Simulation summary

- Au₆ZnCu₂ (P1̄): WC density of states N(E) averaged over approximately EF ± 0.4 eV 0.293 states/eV per atom
- Si₃P₄ (Fd3̄m): DFT-LDA (remark: doubtful) density of states N(E) averaged over approximately EF ± 0.4 eV 0.373 states/eV per atom
- Mg₆Tl₂N (Fm3̄m): r2SCAN meta-GGA density of states N(E) averaged over approximately EF ± 0.4 eV 0.371 states/eV per atom
- Ca2ScSe3 (C2/m): HSE06 hybrid DFT density of states N(E) averaged over approximately EF ± 0.4 eV 0.324 states/eV per atom
- MnPt (Pmma): optPBE-vdW density of states N(E) averaged over approximately EF ± 0.4 eV 0.596 states/eV per atom, maximum site-projected spin moment 3.547 Bohr magnetons [measured: MnPt (P4/mmm): ordered moment = 4.3 μB (for Mn, atomically ordered)]
- Ca₄Zn (I4/mmm): HSE06 hybrid DFT density of states N(E) averaged over approximately EF ± 0.4 eV 0.771 states/eV per atom
- Zr₂HfTi₃O₂ (Imm2): vdW-DF2 density of states N(E) averaged over approximately EF ± 0.4 eV 0.661 states/eV per atom, E_mix (ref. ZrTi₂O and ZrHf₂O, both Cmmm) 8.882 meV/atom
- Au₂Ag₈InSb (C2/m), under 5 GPa: HSE06 hybrid DFT (remark: doubtful) density of states N(E) averaged over approximately EF ± 0.4 eV 0.203 states/eV per atom
- Ti₈Fe₂ZnCd (I4/mmm): optB88-vdW density of states N(E) averaged over approximately EF ± 0.4 eV 0.812 states/eV per atom
- Hf2O (Pnnm): HSE06 hybrid DFT density of states N(E) averaged over approximately EF ± 0.4 eV 0.234 states/eV per atom
- LaScOTe₂ (P4/nmm): GAM (remark: doubtful) density of states N(E) averaged over approximately EF ± 0.4 eV 0.263 states/eV per atom
- Mn6Al2GaSi3 (Immm): optB88-vdW density of states N(E) averaged over approximately EF ± 0.4 eV 0.642 states/eV per atom, spin polarization around the Fermi energy -42.63 %, maximum site-projected spin moment 1.979 Bohr magnetons